When GaB3N2Sb2 [Pmm2, No. 25] is calculated with WC (remark: doubtful: it includes the strain energy of another functional's geometry), the formation energy is 0.39 eV per atom.
When ordered Ta0.25Nb0.75 [Fm-3m, No. 225] is calculated with MACE-MPA-0 (machine-learned potential), the formation energy is 0.00 eV per atom.
We ran SCAN on PbZnTe2 [I4/mcm, No. 140] (remark: doubtful: it includes the strain energy of another functional's geometry) and found that its formation energy is 0.16 eV per atom.
We ran SevenNet-0 (machine-learned potential) on ordered In0.5Ga0.5Te [I222, No. 23] (remark: doubtful: it relaxed to a cell whose proportions differ from the given one's by over 8%) and found that its formation energy is -0.28 eV per atom.